We ran optB86b-vdW on Sb<sub>2</sub>TeSeBr<sub>2</sub> (Pm) and found that its energy of mixing from SbTeBr and SbSeBr in the P3m1 structure is 3.922 meV/atom.